First-principles data

| Formula | Symmetry | Case | Functional | Remark | Anisotropic ¹⁹³Ir hyperfine constant b (A∥ = a + 2b) [MHz] |
|---|---|---|---|---|---|
| monoclinic hafnium oxide | #14 | interstitial Ir atom (Ir_i), charge +2, spin 1/2, about Ci symmetry, nucleus: Ir with 4 O at 2.01 to 2.03 Å and 2 Hf at 2.58 Å, part of the defect and with the most spin | HSE06 | transition-metal guests' couplings missed their lab check; the orbital term is left out, and may be large; the isotropic part lacks core polarization; in a test radical the isotropic part was over 25% off the all-electron value | 13.5 |